Simulation summary

PbSn4Se5 (space group C2/m), -1.2% biaxial strain in the (001) plane | r²SCAN | longest Pb–neighbour distance in the first coordination sphere: 3.068 Å | strain perpendicular to the (001) plane: 0.853 %
PbSiC₂ (space group No. 25) | r2SCAN+rVV10 | longest Pb–neighbour distance in the first coordination sphere: 2.671 Å
Pb₂SnS₃ (space group No. 59) | HSE06 | longest Pb–neighbour distance in the first coordination sphere: 3.342 Å
orthorhombic PbO, under an applied pressure of 3 GPa | r2SCAN+rVV10 | longest Pb–neighbour distance in the first coordination sphere: 2.456 Å | dilatation ΔV/V: -7.862 %
PbO₂ (space group No. 62), +3% [010] uniaxial strain | r²SCAN | longest Pb–neighbour distance in the first coordination sphere: 2.358 Å | mean transverse strain ε_trans: -1.001 %
Ni₄Au₂CuAgPb₈ (space group No. 12), under an applied pressure of 3 GPa | r²SCAN | longest Pb–neighbour distance in the first coordination sphere: 2.888 Å | dilatation ΔV/V: -3.428 %
Pb₅STe₂Se₂ (space group No. 44), +1.5% [010] uniaxial strain | HSE06 | longest Pb–neighbour distance in the first coordination sphere: 3.229 Å
Pb₃ZnSSe₃ (space group No. 38), under an applied pressure of 1.5 GPa | HSE06 | longest Pb–neighbour distance in the first coordination sphere: 3.242 Å | dilatation ΔV/V: -4.312 %
CsPbBr3 (space group Cmcm), +2% uniaxial strain along [100] | HSE06 | longest Pb–neighbour distance in the first coordination sphere: 3.086 Å | mean transverse strain ε_trans: -0.591 %